formula & system & method & fragment rise at 12.83 fs [Å] & fragment rise at 23.14 fs [Å] & fragment rise at 36.39 fs [Å] & fragment rise at 50.23 fs [Å] & fragment rise at 65.19 fs [Å] & fragment rise at 82.41 fs [Å] \\
\hline
fluorinated (-111) surface of monoclinic HfO$_{2}$ with 18.3 fluorine atoms per square nanometer & recoil ejection of HfF from the surface, HfF (bridging ligands included) given a 22.28 eV kick normal to and out of the surface, 3 Hf-O, 3 Hf-F and 1 F-Hf bonds to the surface, Hf lying 2.23 Å below the top atom, 1.31 nm² lateral cell, 0 K, one MD run, desorbing fragment = kicked atoms with retained ligands, minus any that broke loose & r2SCAN molecular dynamics & 0.59 & 1.03 & 1.55 & 2.07 & 2.57 & 3.05 \\